{"formula": "low-density a-InGaZnO4 (ρ = 5.24 g/cm³)", "case": "In atom (neighbours O at 2.05, 2.14 and 2.16 Å; H at 1.91 Å; nearest metal Zn at 2.81 Å; 1.48 Å from the defect) at an O vacancy holding one H (charge 0; as H on metal; the missing O was bonded to 1 In, 1 Ga and 1 Zn; nearest metals In at 1.5 Å, Ga at 1.8 Å, Zn at 2.2 Å, Zn at 3.4 Å and Zn at 3.5 Å)", "xc": "HSE06 on r2SCAN geometries", "remark": "a learned potential made the glass; this form is never the stable one in HSE06", "net s spin on the atom (in its PAW sphere) [electrons]": 0.029, "net p spin on the atom (in its PAW sphere) [electrons]": 0.038, "net d spin on the atom (in its PAW sphere) [electrons]": 0.016}